Computed values

Compound; Symmetry; Theory; Remark; Result
Nb3MnRu4; Pmmm, no. 47; DFT-r2SCAN; -; "shortest Nb–Ru distance 2.63 Å; shortest Mn–Ru distance 2.71 Å"
Ti3SnO; Cmcm, no. 63; DFT-r2SCAN; metallic, and in good metals electrons carry most of the heat; "ratio of bulk modulus to shear modulus 3.02; longitudinal sound velocity v_L 5.80 km s⁻¹; shear sound velocity 2.78 km s⁻¹; average sound velocity 3.13 km s⁻¹; characteristic Debye temperature Θ 379 K; lower limit of lattice thermal conductivity 1.0 W/m·K"
Rb2BaPuO5; Immm, no. 71; r2SCAN+U; -; heat of formation -2.5 eV/atom
Cs3Ba2NpO6; C2/m, no. 12; DFT-r2SCAN; -; "effective density of states in the valence band at 300 K 8.2e+20 cm^-3; VB1–VB2 splitting in the spin channel of the VBM 0.50 eV; energy spacing ΔE between the α- and β-spin valence-band tops 1.95 eV"
Fe3Co5; Amm2, no. 38; DFT-r2SCAN; -; "intraband plasma frequency 6.83 eV; root-mean-square Fermi velocity 5.58 ×10⁵ m/s; ρ_0 × λ 7.99 ×10⁻¹⁶ Ω m²; ω_p,min 6.70 eV; largest principal plasma frequency 6.93 eV; ρ_0λ along the best axis 7.57 ×10⁻¹⁶ Ω m²"
Ho2O2(CN2); P-3m1; DFT-r2SCAN; -; "mean Bader atomic volume of holmium 13.4 Å3; mean Bader atomic volume of carbon 7.4 Å3; mean Bader atomic volume of oxygen 13.1 Å3; mean Bader atomic volume of nitrogen 17.5 Å3"
CdI2-type magnesium iodide; -; r2SCAN+rVV10; -; "electron effective mass for density of states calculations 1.9 mₑ; conduction band effective density of states N_c at 300 K 6.8e+19 cm^-3; ΔE to next CB 1.33 eV; hole effective mass m_h* 1.2 mₑ; hole density-of-states effective mass 2.0 mₑ; effective density of states in the valence band at 300 K 7.1e+19 cm^-3"
Fr2Rh3O4; Fmmm, no. 69; DFT-r2SCAN; -; N(E_F) with SOC 0.25 per eV per atom
Sc3MgAu4; R-3m, no. 166; DFT-r2SCAN; -; density of states at the Fermi energy 0.48 per eV per atom
NaLi2PuBi2; P-3m1, no. 164; r2SCAN+rVV10; -; density of states at the Fermi energy 0.11 per eV per atom
PrAsS; Pnma; DFT-r2SCAN; -; "optical absorption per unit volume of a small spherical particle in water between 400 and 700 nm 11 μm²/μm³; optical absorption per unit volume of a small spherical particle in water between 700 and 1350 nm 3.7 μm²/μm³"
TlAuS; Pmma; r2SCAN+rVV10; -; heat of formation -0.3 eV/atom
MgNbIrCu; F-43m, no. 216; DFT-r2SCAN; -; bulk modulus B 176 GPa
Ca2Pd3AgSn4; P-4m2, no. 115; DFT-r2SCAN; -; "L* 84; CIELAB red-green coordinate a* -2; CIELAB b* 21; CIE 1976 a,b chroma 21"
Sc5NiGa2; Pbam, no. 55; DFT-r2SCAN; -; "L* 74; CIELAB red-green coordinate a* 5; CIELAB b* 2; CIE 1976 a,b chroma 5"
Y4PdZn3; P4/mmm; DFT-r2SCAN; -; "shortest Y–Pd distance 3.04 Å; shortest Y–Zn distance 3.07 Å"